Simulation summary

According to r2SCAN molecular dynamics, the recoil ejection of SiCl from the surface of Si0.5Ge0.5(100)-(2×1), with one Cl on each dimer atom (kick along the outward normal to the group SiCl as a whole, which has 2 Si-Si and 1 Si-Ge bonds to the surface and whose Si lies 2.10 Å below the highest atom, 1.22 nm² cell at 0 K, one trajectory after a recoil of 8.721 eV) has a Δz of SiCl at 10.03 fs of 0.51 Å, a Δz of SiCl at 21 fs of 1.01 Å, a Δz of SiCl at 35.45 fs of 1.54 Å, a Δz of SiCl at 53.68 fs of 2.08 Å, a Δz of SiCl at 72.28 fs of 2.54 Å and a Δz of SiCl at 94.2 fs of 3.02 Å.